Simulation summary

formula, space group, functional, result
ScBS₃, I4̄m2, MACE-MPA-0 (machine-learned potential), elastic constant C44 27.84 GPa
Cd₂AsI, R3m, PET-OMat-S (machine-learned potential), elastic constant C44 2.61 GPa; Poisson's ratio (Hill average) 0.318; longitudinal speed of sound in a polycrystal 2.310 km/s; transverse speed of sound in a polycrystal 1.193 km/s; elastic Debye temperature 120.7 K